DFT results

We ran LDA on wurtzite Al0.75Sc0.25N co-doped with Mg (8.33% of cation sites) and Ti (8.33% of cation sites) (zero external stress, random alloy modelled by one Al28Sc12Ti4Mg4N48 SQS, no domain walls) (remark: not checked against measurements) and found that its C11 is 302 GPa, its C12 is 157 GPa, its C13 is 140 GPa, its C33 is 172 GPa and its C44 is 101 GPa.
When the polar o-phase of Hf0.5Zr0.5O2 (Pca2_1) with Ge substituting 3.12% of the cations and 1.56% of the O sites left vacant without charge compensation (cell and ions relaxed to zero stress, single Zr16Hf15GeO63 SQS cell, single-domain state, 1 along the long axis, 3 along P measured from the fluorite phase) is calculated with PBEsol (remark: not checked against measurements), the C11 is 357 GPa, the C22 is 360 GPa, the C33 is 353 GPa, the C23 is 117 GPa, the C13 is 106 GPa and the C12 is 136 GPa.
We ran HSE06 on B-doped wurtzite Al0.75Sc0.25N with B on 8.33% of cation sites (zero external stress, random alloy modelled by one Al32Sc12B4N48 SQS, no domain walls) (remark: not checked against measurements) and found that its C11 is 305 GPa, its C12 is 139 GPa, its C13 is 123 GPa, its C33 is 244 GPa and its C44 is 103 GPa.
We ran PBEsol on wurtzite AlN with Mg on 12.5% of the cation sites and Ti on 12.5% of the cation sites (stress-free, one quasi-random Al36Mg6Ti6N48 cell, single domain) (remark: not checked against measurements) and found that its C11 is 324 GPa, its C12 is 138 GPa, its C13 is 118 GPa, its C33 is 250 GPa and its C44 is 98 GPa.
We ran r2SCAN+rVV10 on polar orthorhombic (Pca21) Hf0.5Zr0.5O2 with Y on 12.5% of the cation sites, Ge on 6.25% of the cation sites and compensating vacancies on 3.12% of the O sites (stress-free, one quasi-random Hf13Zr13Y4Ge2O62 cell, single domain, axis 1 the long one and 3 along the polarization as counted from fluorite) (remark: not checked against measurements) and found that its C11 is 327 GPa, its C22 is 369 GPa, its C33 is 357 GPa, its C23 is 120 GPa, its C13 is 101 GPa and its C12 is 127 GPa.
When ferroelectric Pca21-phase Hf0.5Zr0.5O2 with uncompensated V_O (4.69% of O sites) (cell and ions relaxed to zero stress, single Hf16Zr16O61 SQS cell, single-domain state, 1 along the long axis, 3 along P measured from the fluorite phase) is calculated with LDA (remark: not checked against measurements), the C11 is 398 GPa, the C22 is 378 GPa, the C33 is 319 GPa, the C23 is 124 GPa, the C13 is 126 GPa and the C12 is 170 GPa.
When Pca2₁ ZrO2 with 6.25% Nd on cation sites, compensated by vacancies on 1.56% of O sites (one Zr30Nd2O63 quasi-random supercell as a single-domain (111) film, equibiaxial strain of 0%, Voigt axes set with 1 on the long axis and 3 on the polarization vector counted from the fluorite structure) is calculated with LDA (remark: not checked against measurements), the C11 is 373 GPa, the C22 is 370 GPa, the C33 is 358 GPa, the C23 is 128 GPa, the C13 is 127 GPa and the C12 is 156 GPa.
When Pca2₁ ZrO2 with Y on 6.25% and Ta on 6.25% of the cation sites (cell and ions relaxed to zero stress, single Zr28Y2Ta2O64 SQS cell, single-domain state, 1 along the long axis, 3 along P measured from the fluorite phase) is calculated with r2SCAN (remark: not checked against measurements), the C11 is 340 GPa, the C22 is 381 GPa, the C33 is 372 GPa, the C23 is 124 GPa, the C13 is 100 GPa and the C12 is 131 GPa.
When B-doped wurtzite Al0.75Sc0.25N with B on 8.33% of cation sites ((0001) growth plane, -2% biaxial strain, one quasi-random Al32Sc12B4N48 simulation cell, free of domain walls) is calculated with r2SCAN+rVV10 (remark: not checked against measurements), the C11 is 323 GPa, the C12 is 156 GPa, the C13 is 128 GPa, the C33 is 294 GPa and the C44 is 87 GPa.
When wurtzite AlN with Lu on 8.33% of the cation sites ((0001) film at +1% biaxial strain, one quasi-random Al44Lu4N48 cell, single domain) is calculated with r2SCAN+rVV10 (remark: not checked against measurements), the C11 is 353 GPa, the C12 is 130 GPa, the C13 is 115 GPa, the C33 is 305 GPa and the C44 is 117 GPa.
When Pca2₁ HfO2 with 6.25% Al on cation sites, compensated by vacancies on 1.56% of O sites (one Hf30Al2O63 quasi-random supercell as a single-domain (111) film, equibiaxial strain of -1%, Voigt axes set with 1 on the long axis and 3 on the polarization vector counted from the fluorite structure) is calculated with r2SCAN (remark: not checked against measurements), the C11 is 346 GPa, the C22 is 411 GPa, the C33 is 414 GPa, the C23 is 137 GPa, the C13 is 105 GPa and the C12 is 138 GPa.
When wurtzite GaN:Be (6.25% of cation sites) with compensating N vacancies (2.08% of N sites) (zero external stress, random alloy modelled by one Ga45Be3N47 SQS, no domain walls) is calculated with PBEsol (remark: not checked against measurements), the C11 is 326 GPa, the C12 is 122 GPa, the C13 is 89 GPa, the C33 is 362 GPa and the C44 is 85 GPa.
We ran r2SCAN on wurtzite GaN co-doped with Ca (16.7% of cation sites) and Ti (16.7% of cation sites) ((0001) growth plane, -2% biaxial strain, one quasi-random Ga32Ca8Ti8N48 simulation cell, free of domain walls) (remark: not checked against measurements) and found that its C11 is 276 GPa, its C12 is 139 GPa, its C13 is 115 GPa, its C33 is 274 GPa and its C44 is 60 GPa.
When Pca2₁ Hf0.5Zr0.5O2 with 3.12% Mg on cation sites, compensated by vacancies on 1.56% of O sites (one Zr16Hf15MgO63 quasi-random supercell as a single-domain (111) film, equibiaxial strain of +1%, Voigt axes set with 1 on the long axis and 3 on the polarization vector counted from the fluorite structure) is calculated with PBEsol (remark: not checked against measurements), the C11 is 324 GPa, the C22 is 366 GPa, the C33 is 368 GPa, the C23 is 119 GPa, the C13 is 97 GPa and the C12 is 122 GPa.
We ran r2SCAN on Ga-doped wurtzite Al0.75Sc0.25N with Ga on 50% of cation sites (zero external stress, random alloy modelled by one Ga24Sc12Al12N48 SQS, no domain walls) (remark: not checked against measurements) and found that its C11 is 310 GPa, its C12 is 140 GPa, its C13 is 120 GPa, its C33 is 269 GPa and its C44 is 89 GPa.
We ran LDA on Pca2₁ ZrO2 with 6.25% Sr on cation sites, compensated by vacancies on 3.12% of O sites (one Zr30Sr2O62 quasi-random supercell as a single-domain (001) film, equibiaxial strain of +2%, Voigt axes set with 1 on the long axis and 3 on the polarization vector counted from the fluorite structure) (remark: not checked against measurements) and found that its C11 is 286 GPa, its C22 is 328 GPa, its C33 is 313 GPa, its C23 is 104 GPa, its C13 is 96 GPa and its C12 is 98 GPa.
When Pca2₁ Hf0.5Zr0.5O2 with 18.8% Sb on cation sites, compensated by vacancies on 4.69% of O sites (cell and ions relaxed to zero stress, single Hf13Zr13Sb6O61 SQS cell, single-domain state, 1 along the long axis, 3 along P measured from the fluorite phase) is calculated with LDA (remark: not checked against measurements), the C11 is 309 GPa, the C22 is 310 GPa, the C33 is 315 GPa, the C23 is 117 GPa, the C13 is 101 GPa and the C12 is 123 GPa.
When Sc-doped wurtzite GaN with Sc on 4.17% of cation sites (zero external stress, random alloy modelled by one Ga46Sc2N48 SQS, no domain walls) is calculated with LDA (remark: not checked against measurements), the C11 is 353 GPa, the C12 is 139 GPa, the C13 is 106 GPa, the C33 is 383 GPa and the C44 is 92 GPa.
When Pca2₁ ZrO2 with 12.5% Y on cation sites and compensating vacancies on 3.12% of O sites, dopants filling adjacent cation planes perpendicular to the b axis in turn (0 GPa, relaxed Zr28Y4O62 supercell, single domain, 1-axis on the long axis, 3-axis on the polarization vector as defined from cubic fluorite) is calculated with r2SCAN (remark: not checked against measurements; the polar phase is strongly distorted), the C11 is 324 GPa, the C22 is 387 GPa, the C33 is 384 GPa, the C23 is 128 GPa, the C13 is 99 GPa and the C12 is 118 GPa.
When Lu-doped wurtzite Al0.75Sc0.25N with Lu on 12.5% of cation sites (zero external stress, random alloy modelled by one Al30Sc12Lu6N48 SQS, no domain walls) is calculated with r2SCAN (remark: not checked against measurements), the C11 is 290 GPa, the C12 is 146 GPa, the C13 is 130 GPa, the C33 is 202 GPa and the C44 is 100 GPa.
When Pca2₁ ZrO2 with 3.12% Zn on cation sites, compensated by vacancies on 1.56% of O sites (one Zr31ZnO63 quasi-random supercell as a single-domain (111) film, equibiaxial strain of +2%, Voigt axes set with 1 on the long axis and 3 on the polarization vector counted from the fluorite structure) is calculated with r2SCAN (remark: not checked against measurements), the C11 is 237 GPa, the C22 is 351 GPa, the C33 is 359 GPa, the C23 is 111 GPa, the C13 is 62 GPa and the C12 is 82 GPa.
We ran r2SCAN on Pca2₁ HfO2 with 9.38% Cd on cation sites, compensated by vacancies on 4.69% of O sites (cell and ions relaxed to zero stress, single Hf29Cd3O61 SQS cell, single-domain state, 1 along the long axis, 3 along P measured from the fluorite phase) (remark: not checked against measurements) and found that its C11 is 329 GPa, its C22 is 362 GPa, its C33 is 368 GPa, its C23 is 129 GPa, its C13 is 118 GPa and its C12 is 148 GPa.
When wurtzite GaN co-doped with Zn (16.7% of cation sites) and Hf (16.7% of cation sites) ((0001) growth plane, 0% biaxial strain, one quasi-random Ga32Zn8Hf8N48 simulation cell, free of domain walls) is calculated with LDA (remark: not checked against measurements), the C11 is 301 GPa, the C12 is 141 GPa, the C13 is 121 GPa, the C33 is 274 GPa and the C44 is 76 GPa.
When wurtzite Al0.75Sc0.25N with Ga on 16.7% of the cation sites ((0001) film at 0% biaxial strain, one quasi-random Al28Sc12Ga8N48 cell, single domain) is calculated with r2SCAN (remark: not checked against measurements), the C11 is 324 GPa, the C12 is 144 GPa, the C13 is 124 GPa, the C33 is 262 GPa and the C44 is 100 GPa.
When polar orthorhombic (Pca21) ZrO2 with Al on 12.5% of the cation sites and Nb on 12.5% of the cation sites (stress-free, one quasi-random Zr24Al4Nb4O64 cell, single domain, axis 1 the long one and 3 along the polarization as counted from fluorite) is calculated with r2SCAN+rVV10 (remark: not checked against measurements), the C11 is 241 GPa, the C22 is 355 GPa, the C33 is 349 GPa, the C23 is 122 GPa, the C13 is 60 GPa and the C12 is 94 GPa.
When Pca2₁ HfO2 with 3.12% Ca on cation sites, compensated by vacancies on 1.56% of O sites (one Hf31CaO63 quasi-random supercell as a single-domain (001) film, equibiaxial strain of +1%, Voigt axes set with 1 on the long axis and 3 on the polarization vector counted from the fluorite structure) is calculated with r2SCAN+rVV10 (remark: not checked against measurements), the C11 is 346 GPa, the C22 is 389 GPa, the C33 is 379 GPa, the C23 is 121 GPa, the C13 is 102 GPa and the C12 is 124 GPa.
We ran PBEsol on Sc-doped wurtzite GaN with Sc on 33.3% of cation sites ((0001) growth plane, -2% biaxial strain, one quasi-random Ga32Sc16N48 simulation cell, free of domain walls) (remark: not checked against measurements) and found that its C11 is 288 GPa, its C12 is 151 GPa, its C13 is 128 GPa, its C33 is 271 GPa and its C44 is 62 GPa.
We ran PBEsol on wurtzite Al0.67Sc0.33N co-doped with Ca (4.17% of cation sites) and Ti (4.17% of cation sites) (zero external stress, random alloy modelled by one Al28Sc16Ti2Ca2N48 SQS, no domain walls) (remark: not checked against measurements) and found that its C11 is 274 GPa, its C12 is 148 GPa, its C13 is 132 GPa, its C33 is 167 GPa and its C44 is 93 GPa.
When wurtzite AlN with In on 4.17% of the cation sites and Gd on 4.17% of the cation sites (stress-free, one quasi-random Al44In2Gd2N48 cell, single domain) is calculated with LDA (remark: not checked against measurements), the C11 is 359 GPa, the C12 is 142 GPa, the C13 is 116 GPa, the C33 is 342 GPa and the C44 is 103 GPa.
When the wurtzite polymorph of Al0.75Sc0.25N with As substituting for 4.17 of every 100 anions (zero external stress, random alloy modelled by one Al36Sc12N46As2 SQS, no domain walls) is calculated with PBEsol (remark: not checked against measurements), the C11 is 296 GPa, the C12 is 140 GPa, the C13 is 116 GPa, the C33 is 243 GPa and the C44 is 89 GPa.
When B-doped wurtzite AlN with B on 20.8% of cation sites (zero external stress, random alloy modelled by one Al38B10N48 SQS, no domain walls) is calculated with PBEsol (remark: not checked against measurements), the C11 is 420 GPa, the C12 is 147 GPa, the C13 is 121 GPa, the C33 is 390 GPa and the C44 is 126 GPa.
When polar orthorhombic (space group No. 29) ZrO2 co-substituted with La (3.12% of cation sites) and Al (3.12% of cation sites) plus compensating O-site vacancies (1.56% of O sites) (cell and ions relaxed to zero stress, single Zr30LaAlO63 SQS cell, single-domain state, 1 along the long axis, 3 along P measured from the fluorite phase) is calculated with r2SCAN+rVV10 (remark: not checked against measurements), the C11 is 351 GPa, the C22 is 338 GPa, the C33 is 331 GPa, the C23 is 106 GPa, the C13 is 99 GPa and the C12 is 132 GPa.